Computed values

α-cristobalite SiO2(101) surface with 4.9 single silanol groups per nm², gain peak (mostly the antisymmetric Si-O stretch of O bonded to two Si) in the infrared difference spectrum (after less before, reacting groups only, field normal to the surface, 20 cm-1 line width) of the step O-SiMe3* + SiH2(NEt2)2 → O-SiH2(NEt2)* + SiMe3(NEt2) (earlier: SiMe3(NMe2) binds at O-H and loses NMe2 as HNMe2), A_cell = 1.6 nm²
functional: r2SCAN+rVV10
remark: not checked against measurements; the product may have lower forms
increase in infrared intensity per cell (equivalent single line of the same height): 310 km/mol

surface-hydroxylated α-Al2O3(0001) with bridge-bonded OH at an areal density of 15.3 nm⁻², gain peak (mostly the O-H stretch of hydrogen-bonded OH bonded to two Al) in the infrared difference spectrum (after less before, reacting groups only, field normal to the surface, 20 cm-1 line width) of the step O-H* + O-HfCl3* → (O)2HfCl2* + HCl (earlier: HfCl4 binds at O-H and loses Cl as HCl), A_cell = 1.4 nm²
functional: r2SCAN+rVV10
remark: not checked against measurements; the product may have lower forms
increase in infrared intensity per cell (equivalent single line of the same height): 88 km/mol

H-terminated Si(110) (apart from the reaction site), gain peak (mostly the Si-H stretch of SiH bonded to three Si; the lower in wavenumber of 2 such) in the infrared difference spectrum (after less before, reacting groups only, field normal to the surface, 20 cm-1 line width) of the step SiCl4(g) → SiCl3* + Cl* (at two bonded surface atoms (bare Si and bare Si)), A_cell = 1.3 nm²
functional: r2SCAN+rVV10
remark: not checked against measurements; the product may have lower forms
increase in infrared intensity per cell (equivalent single line of the same height): 11 km/mol